First-principles data

| Compound | Space group | System | Theory | Result |
|---|---|---|---|---|
| LaAlPb | I4$_{1}$md | - | PET-MAD-S 1.6 (machine-learned potential) | volume 27.9 Å³ per atom |
| LaH2F | P6/mmm | -2% uniaxial strain along [11-20] | DFT-PBEsol | mean transverse strain 0.339 % |